DFT results

Task: estimate the DFT-HSE06 result for a V(Ga)-H(i) pair in cubic gallium arsenide (charge -1, spin 1/2, about Cs symmetry, nucleus: As with 4 Ga at 2.45 to 2.47 Å, 4.15 Å from the atom with the most spin, mean of 2 alike) (remark: probably depends on the cell's size; rough, as it's sensitive to the k-mesh).
Answer: quadrupole coupling constant e²qQ/h of ⁷⁵As 9.08 MHz and quadrupolar asymmetry parameter ηQ 0.28